First-principles data

When Pt substituting for Cu in CaCu2Ga3 [P6/mmm] (1 in 12) is calculated with HSE06 hybrid DFT, the ΔE_sub is -1.5 eV. We ran MACE-MPA-0 (machine-learned potential) on the point defect Cd_{Ga} (next to 2 As and 2 P) in Ga3Al4PAs6 [Cm, #8] (1 in 6) and found that its ΔE_sub is 0.8 eV. When Ru substituting for Rh (site 2 of 2) in SrRh2P2 [P3221] (1 in 12) is calculated with DFT (PBEsol), the ΔE_sub is 0.5 eV. We ran HSE06 hybrid DFT on the point defect Cl_{O} (3-fold site) in fergusonite-type europium tantalate (1 in 16) and found that its ΔE_sub is 3.0 eV. We ran DFT (PBEsol) on Sn substituting for Al (9-fold site) in PdAl3 [Pnma] (1 in 24) and found that its ΔE_sub is 0.5 eV. When the point defect In_{Ge} in La2Rh3Ge [R-3m, #166] (1 in 4) is calculated with r2SCAN meta-GGA, the ΔE_sub is 0.7 eV. When the point defect Te_{Ti} in 1T-titanium(IV) selenide (1 in 9) is calculated with r2SCAN meta-GGA (remark: doubtful: it includes the strain energy of another functional's geometry), the ΔE_sub is 4.3 eV. We ran rev-vdW-DF2 on the point defect Li_{Nb} in 2H-niobium(IV) sulfide (1 in 8) and found that its ΔE_sub is 3.1 eV. When the point defect Sn_{Ga} in CsGaSe2 [C2/c, #15] (1 in 8) is calculated with r2SCAN meta-GGA (remark: doubtful), the ΔE_sub is 1.7 eV. When the point defect Sn_{Ge} in chalcopyrite zinc germanium diarsenide (1 in 8) is calculated with PET-OMAD-S (machine-learned potential), the ΔE_sub is 0.0 eV. When the point defect Br_{F} (site 2 of 6) in Ba2TiOF6 [Cc, #9] (1 in 24) is calculated with r2SCAN meta-GGA (remark: doubtful: it includes the strain energy of another functional's geometry), the ΔE_sub is 3.6 eV. We ran r2SCAN+rVV10 on Mo substituting for Fe in Hf5FeSb2 [C2/c] (1 in 4) (remark: doubtful: it includes the strain energy of another functional's geometry) and found that its ΔE_sub is 0.4 eV.